Computed values

WMoS4 [P-6m2], +2.4% biaxial strain in the (0001) plane by PBE+D3(BJ) -> lattice constant a 3.227 Å, lattice constant c 12.01 Å, density 6.259 g/cm³, mean distance to the nearest neighbour 2.420 Å, shortest distance from S to its first shell of neighbours 2.417 Å, longest distance from S to its first shell of neighbours 2.423 Å